Mo<sub>12</sub>TiZr<sub>5</sub>O<sub>47</sub>Se [P1, no. 1] by r2SCAN+rVV10 -> V/N 15.5 Å³/atom
TaTiCsO<sub>5</sub> [Pnma, no. 62] by r²SCAN -> formation energy -3.06 eV per atom
Nb<sub>3</sub>CsSb<sub>5</sub> [P6/mmm, no. 191] by r2SCAN+rVV10 -> shear modulus μ 19 GPa, Young's modulus E 48 GPa
RhPtLiO<sub>4</sub> [P2<sub>1</sub>/m, no. 11] by DD-RSH-CAM with spin-orbit coupling -> offset of the lowest direct gap above the band gap calculated with DD-RSH-CAM 0.00 eV